Calculated properties

scalar-relativistic PBE0 run on single gas-phase pair of neutral Be and Xe atoms, lowest-energy state found, zero impact parameter, as a function of c.m. collision energy (remark: not checked against measurements) finished: r_min(E = 1000 eV) = 0.382 angstrom, r_min(E = 3000 eV) = 0.2367 angstrom
scalar-relativistic PBE0 run on single gas-phase pair of neutral Mo and Au atoms, lowest-energy state found, zero impact parameter, as a function of c.m. collision energy (remark: not checked against measurements) finished: r_min(E = 1 eV) = 2.006 angstrom, r_min(E = 3 eV) = 1.903 angstrom, r_min(E = 10 eV) = 1.711 angstrom, r_min(E = 30 eV) = 1.479 angstrom, r_min(E = 100 eV) = 1.204 angstrom, r_min(E = 300 eV) = 0.969 angstrom
scalar-relativistic ωB97M-V run on single gas-phase pair of neutral Li atoms, lowest-energy state found, zero impact parameter, as a function of c.m. collision energy (remark: not checked against measurements) finished: r_min(E = 1000 eV) = 0.0860 angstrom
scalar-relativistic CCSD(T) run on an isolated pair of neutral He and Rb atoms, lowest electronic state found, head-on collision, by centre-of-mass energy (remark: not checked against measurements) finished: r_min(E = 1 eV) = 1.968 angstrom, r_min(E = 3 eV) = 1.646 angstrom, r_min(E = 10 eV) = 1.293 angstrom, r_min(E = 30 eV) = 0.954 angstrom, r_min(E = 100 eV) = 0.642 angstrom, r_min(E = 300 eV) = 0.4296 angstrom